{"formula": "SrSn2Bi(02-21) slab", "sg": "R-3m, rhombohedral", "xc": "r2SCAN+rVV10", "work function [eV]": 3.24}
{"formula": "CuAl3P2Se2", "sg": "P-4m2, tetragonal", "xc": "HSE", "calculated band gap [eV]": 1.89}
{"formula": "ZrAl2 (zirconium dialuminide)", "sg": "P6/mmm, hexagonal", "xc": "r²SCAN", "net magnetic moment [μB/atom]": 0.00}
{"formula": "Co2Be3", "sg": "R-3m", "xc": "r²SCAN", "volume [Å³/atom]": 8.7}
{"formula": "Na2Sc6Hf3N6(0001) slab", "sg": "P63/mmc, hexagonal", "xc": "r2SCAN+rVV10", "surface energy [J/m2]": 0.46}
{"formula": "Tl11Nb8Se16", "sg": "R3m, rhombohedral", "xc": "r2SCAN+rVV10", "exfoliation energy [meV/Å²]": 34.7, "exfoliation energy without the dispersion term [meV/Å²]": 18.6}
{"formula": "MgNi8In3N2", "sg": "P2/m", "case": "(11-1) surface, no spin", "xc": "r²SCAN", "surface energy [J/m2]": 1.27}
{"formula": "Ba6Ca2Bi3AsSe2", "sg": "C2", "xc": "r²SCAN", "shear modulus [GPa]": 15, "Young's modulus [GPa]": 37}